Calculated properties

According to HSE06 with spin–orbit coupling, CB electrons in Rh2O3(II)-type aluminum oxide has an absolute Seebeck coefficient S(T = 600 K) at doping level N = 1e+18 cm⁻³ of -456 uV/K, an absolute Seebeck coefficient S(T = 600 K) at doping level N = 1e+19 cm⁻³ of -262 uV/K and an absolute Seebeck coefficient S(T = 600 K) at doping level N = 1e+20 cm⁻³ of -98 uV/K. According to HSE06 with spin–orbit coupling, electrons in Sr3GeO in Imma has an absolute Seebeck coefficient S(T = 600 K) at doping level N = 1e+18 cm⁻³ of -467 uV/K, an absolute Seebeck coefficient S(T = 600 K) at doping level N = 1e+19 cm⁻³ of -280 uV/K and an absolute Seebeck coefficient S(T = 600 K) at doping level N = 1e+20 cm⁻³ of -118 uV/K. According to r2SCAN with spin–orbit coupling, holes in DyTiO3Cl in C2/m has an absolute Seebeck coefficient S(T = 600 K) at doping level N = 1e+18 cm⁻³ of 801 uV/K, an absolute Seebeck coefficient S(T = 600 K) at doping level N = 1e+19 cm⁻³ of 602 uV/K, an absolute Seebeck coefficient S(T = 600 K) at doping level N = 1e+20 cm⁻³ of 404 uV/K and an absolute Seebeck coefficient S(T = 600 K) at doping level N = 1e+21 cm⁻³ of 206 uV/K. According to HSE06 with spin–orbit coupling, CB electrons in Hg2ZnTe3 in Cc has an absolute Seebeck coefficient S(T = 600 K) at doping level N = 1e+18 cm⁻³ of -194 uV/K and an absolute Seebeck coefficient S(T = 600 K) at doping level N = 1e+19 cm⁻³ of -77 uV/K. At the r2SCAN with spin–orbit coupling level, holes in Ba2LuNbO6 in Fm-3m shows an absolute Seebeck coefficient S(T = 600 K) at doping level N = 1e+18 cm⁻³ of 804 uV/K, an absolute Seebeck coefficient S(T = 600 K) at doping level N = 1e+19 cm⁻³ of 605 uV/K, an absolute Seebeck coefficient S(T = 600 K) at doping level N = 1e+20 cm⁻³ of 408 uV/K and an absolute Seebeck coefficient S(T = 600 K) at doping level N = 1e+21 cm⁻³ of 217 uV/K. According to r2SCAN with spin–orbit coupling, p-type conduction in Cs3(NH3)4F3 in I-43d (remark: The holes are so heavy that they may hop rather than move in bands, which the calculation assumes) has an absolute Seebeck coefficient S(T = 600 K) at doping level N = 1e+18 cm⁻³ of 814 uV/K, an absolute Seebeck coefficient S(T = 600 K) at doping level N = 1e+19 cm⁻³ of 616 uV/K, an absolute Seebeck coefficient S(T = 600 K) at doping level N = 1e+20 cm⁻³ of 418 uV/K and an absolute Seebeck coefficient S(T = 600 K) at doping level N = 1e+21 cm⁻³ of 219 uV/K. According to HSE06 with spin–orbit coupling, p-type conduction in Ba2TeF2 in I4/mmm has an absolute Seebeck coefficient S(T = 600 K) at doping level N = 1e+18 cm⁻³ of 657 uV/K, an absolute Seebeck coefficient S(T = 600 K) at doping level N = 1e+19 cm⁻³ of 460 uV/K, an absolute Seebeck coefficient S(T = 600 K) at doping level N = 1e+20 cm⁻³ of 272 uV/K and an absolute Seebeck coefficient S(T = 600 K) at doping level N = 1e+21 cm⁻³ of 146 uV/K. According to HSE06 with spin–orbit coupling, p-type conduction in CuAl3As2Se2 in P-4m2 has an absolute Seebeck coefficient S(T = 600 K) at doping level N = 1e+18 cm⁻³ of 648 uV/K, an absolute Seebeck coefficient S(T = 600 K) at doping level N = 1e+19 cm⁻³ of 450 uV/K, an absolute Seebeck coefficient S(T = 600 K) at doping level N = 1e+20 cm⁻³ of 263 uV/K and an absolute Seebeck coefficient S(T = 600 K) at doping level N = 1e+21 cm⁻³ of 112 uV/K. At the r2SCAN with spin–orbit coupling level, CB electrons in Sr6CdSn(BO3)6 in R-3 shows an absolute Seebeck coefficient S(T = 600 K) at doping level N = 1e+18 cm⁻³ of -515 uV/K, an absolute Seebeck coefficient S(T = 600 K) at doping level N = 1e+19 cm⁻³ of -319 uV/K and an absolute Seebeck coefficient S(T = 600 K) at doping level N = 1e+20 cm⁻³ of -140 uV/K. According to r2SCAN with spin–orbit coupling, electrons in Ca3TeSe2 in P-3m1 has an absolute Seebeck coefficient S(T = 600 K) at doping level N = 1e+18 cm⁻³ of -584 uV/K, an absolute Seebeck coefficient S(T = 600 K) at doping level N = 1e+19 cm⁻³ of -386 uV/K, an absolute Seebeck coefficient S(T = 600 K) at doping level N = 1e+20 cm⁻³ of -198 uV/K and an absolute Seebeck coefficient S(T = 600 K) at doping level N = 1e+21 cm⁻³ of -61 uV/K. According to r2SCAN with spin–orbit coupling, p-type conduction in HfRhBi in F-43m (remark: The undoped crystal's own electrons and holes change the coefficient by 10 μV/K or more up to 10¹⁸ per cm³ at 600 K and up to 10¹⁹ at 900 K, and the second set's often at heavier doping and lower temperature too. Those values hang on the gap, and on giving electrons and holes the same relaxation time. HSE06 gives these bands a gap of 0.76 eV) has an absolute Seebeck coefficient S(T = 600 K) at doping level N = 1e+18 cm⁻³ of 549 uV/K, an absolute Seebeck coefficient S(T = 600 K) at doping level N = 1e+19 cm⁻³ of 415 uV/K, an absolute Seebeck coefficient S(T = 600 K) at doping level N = 1e+20 cm⁻³ of 227 uV/K and an absolute Seebeck coefficient S(T = 600 K) at doping level N = 1e+21 cm⁻³ of 86 uV/K. According to r2SCAN with spin–orbit coupling, holes in NaInO2 in R-3m has an absolute Seebeck coefficient S(T = 600 K) at doping level N = 1e+18 cm⁻³ of 908 uV/K, an absolute Seebeck coefficient S(T = 600 K) at doping level N = 1e+19 cm⁻³ of 710 uV/K, an absolute Seebeck coefficient S(T = 600 K) at doping level N = 1e+20 cm⁻³ of 511 uV/K and an absolute Seebeck coefficient S(T = 600 K) at doping level N = 1e+21 cm⁻³ of 313 uV/K. At the r2SCAN with spin–orbit coupling level, p-type conduction in TmBi2O4Br in P4/mmm shows an absolute Seebeck coefficient S(T = 600 K) at doping level N = 1e+18 cm⁻³ of 688 uV/K, an absolute Seebeck coefficient S(T = 600 K) at doping level N = 1e+19 cm⁻³ of 490 uV/K, an absolute Seebeck coefficient S(T = 600 K) at doping level N = 1e+20 cm⁻³ of 297 uV/K and an absolute Seebeck coefficient S(T = 600 K) at doping level N = 1e+21 cm⁻³ of 133 uV/K. At the HSE06 with spin–orbit coupling level, CB electrons in CsIOF4 in Pnma (remark: The electrons are so heavy that they may hop rather than move in bands, which the calculation assumes) shows an absolute Seebeck coefficient S(T = 600 K) at doping level N = 1e+18 cm⁻³ of -757 uV/K, an absolute Seebeck coefficient S(T = 600 K) at doping level N = 1e+19 cm⁻³ of -558 uV/K, an absolute Seebeck coefficient S(T = 600 K) at doping level N = 1e+20 cm⁻³ of -360 uV/K and an absolute Seebeck coefficient S(T = 600 K) at doping level N = 1e+21 cm⁻³ of -158 uV/K. At the HSE06 with spin–orbit coupling level, CB electrons in stannite CuZn2InS4 in I-42m shows an absolute Seebeck coefficient S(T = 600 K) at doping level N = 1e+18 cm⁻³ of -373 uV/K, an absolute Seebeck coefficient S(T = 600 K) at doping level N = 1e+19 cm⁻³ of -187 uV/K and an absolute Seebeck coefficient S(T = 600 K) at doping level N = 1e+20 cm⁻³ of -60 uV/K. According to r2SCAN with spin–orbit coupling, p-type conduction in BaLaAuO3 in Cmcm has an absolute Seebeck coefficient S(T = 600 K) at doping level N = 1e+18 cm⁻³ of 767 uV/K, an absolute Seebeck coefficient S(T = 600 K) at doping level N = 1e+19 cm⁻³ of 569 uV/K, an absolute Seebeck coefficient S(T = 600 K) at doping level N = 1e+20 cm⁻³ of 371 uV/K and an absolute Seebeck coefficient S(T = 600 K) at doping level N = 1e+21 cm⁻³ of 174 uV/K.